1. BiK2HCl6 (P1, #1): r2SCAN+rVV10 shifted to the HSE06 gap long-wavelength index of refraction 1.79, ion-clamped dielectric constant 3.19, n at 589 nm 1.83, birefringence in the long-wavelength limit 0.069, refractive-index anisotropy at 589 nm 0.075, Abbe number Vd 25
2. AuTi5 (Cmmm, #65): r2SCAN meta-GGA plasma frequency 2.49 eV, rms band velocity at the Fermi level 2.66 ×10⁵ m/s, product of electrical resistivity ρ and carrier mean free path λ 22.8 ×10⁻¹⁶ Ω m², minimum plasma frequency 2.03 eV, largest principal plasma frequency 2.81 eV, figure of merit ρλ along the optimal transport axis 19.2 ×10⁻¹⁶ Ω m²
3. PdCoTi2 (P4/mmm, #123): r2SCAN meta-GGA size of the Co NMR quadrupolar coupling CQ 7.51 MHz, highest NQR transition frequency for Co 1.61 MHz, principal EFG component Vzz at the Pd site -4.76 ×10²¹ V/m², (Vxx − Vyy)/Vzz at the Pd site 0.00, size of the Pd NMR quadrupolar coupling CQ 76.0 MHz, highest NQR transition frequency for Pd 22.8 MHz
4. C12H34Cl2N4O2P2Pt (P-1): r2SCAN+rVV10 energy above the convex hull 125 meV atom⁻¹, E_coh 4.07 eV/atom, volumetric mass density 1.88 g cm⁻³, formation energy with SOC -0.341 eV/atom